According to r2SCAN+rVV10, pyridine adsorbed on fluorinated α-Al2O3(1-102), with 8.2 terminal F and 8.2 bridging F per nm² (molecular adsorption, coverage 0.82 nm⁻²) (remark: the surface is metastable, as it has a lower form; a bond of the surface opens) has a surface distortion energy of 1.17 eV, an adsorbate preparation energy of 0.05 eV, an interaction energy of the strained adsorbate and surface in the distortion/interaction analysis of -3.84 eV and a nonlocal vdW term of the adsorption energy of -0.30 eV.

According to r2SCAN+rVV10, SiH3(NMe2) adsorbed on TiN(111), with a full layer of F in the places of the next N (molecular adsorption, coverage 1.08 nm⁻²) (remark: an idealized termination) has a surface distortion energy of 0.01 eV, an adsorbate preparation energy of 0.01 eV, an interaction energy of the strained adsorbate and surface in the distortion/interaction analysis of -0.46 eV and a nonlocal vdW term of the adsorption energy of -0.33 eV.